Computed values

| crystal | system | method | remark | Si-H bond distance [Å] | shortest Si(adsorbate)–Pt(surface) bond length [Å] | longest adsorbate–surface Si–Pt bond [Å] | height above the topmost non-hydrogen atom of the adsorbate-free surface [Å] |
|---|---|---|---|---|---|---|---|
| bare Pt(111) | Si atom (in SiH; bonded to H, and to 3 Pt of the surface; one of 2 alike) of reacted Si2H6 (split into 2 × SiH (on Pt) and 4 × H (on Pt)), coverage 0.94 per nm² | r2SCAN+rVV10 | other products may be lower | 1.48 | 2.25 | 2.30 | 1.7 |